Simulation summary

chalcopyrite BeSiAs2 by a calculation of effective masses (r2SCAN on HSE06's structure, without spin-orbit coupling) => energy separation between the VBM and the opposite-spin valence band edge 0.00 eV
GeIBr (P3m1, #156) by a calculation of effective masses (r2SCAN on HSE06+D3's structure, without spin-orbit coupling) => energy separation between the VBM and the opposite-spin valence band edge 0.00 eV